Simulation summary

U-V compound UV2 (Fd-3m) by HSE => DOS within ~0.2 eV of E_F 1.318 states/eV per atom
copper zinc lead sulfide Cu2ZnPbS4 (I-42m) by r²SCAN => DOS within ~0.2 eV of E_F 0.256 states/eV per atom
PdCuAuIn (Pmmm) by vdW-DF-cx => DOS within ~0.2 eV of E_F 0.358 states/eV per atom, average electron speed at the Fermi level 7.823 10⁵ m/s
Ir-Ni compound Ir2Ni (P-3m1), +1.5% biaxial (11-20) strain at constant perpendicular cell length by PBEsol+SOC => DOS within ~0.2 eV of E_F 1.408 states/eV per atom, average electron speed at the Fermi level 3.433 10⁵ m/s